DFT results

| compound | space group | system | method | remark | ionization potential (IP) [eV] |
|---|---|---|---|---|---|
| tetragonal K2NiO2(110) slab | I4/mmm, No. 139 | film thickness 11.1 Å | DFT (PBEsol) | - | 3.94 |
| monoclinic strontium iron niobate(010) slab | P21/c, No. 14 | film thickness 11.1 Å | r2SCAN+rVV10 | not the ground state | 5.27 |
| tetragonal AuNa3O2(100) slab | P42/mnm, No. 136 | film thickness 4.8 Å | r2SCAN+D3(BJ)-ATM | - | 3.33 |
| rhombohedral barium cerate(11-20) slab | - | film thickness 9.4 Å | DFT (r2SCAN) | - | 5.17 |
| InAl3P2As2 | R3m | (11-20) surface, 10.0 Å film | DFT (PBEsol) | - | 5.41 |
| tetragonal AlN2Sc(001) slab | P4/nmm, No. 129 | film thickness 8.4 Å | hybrid DFT (HSE06) | - | 3.58 |
| cadmium oxide | - | slab model of the (101) surface, thickness t ≈ 10 Å | DFT (PBEsol) | - | 5.77 |
| trigonal BGa3N2P2(11-20) slab | P3m1, No. 156 | film thickness 8.3 Å | DFT (r2SCAN) | - | 5.18 |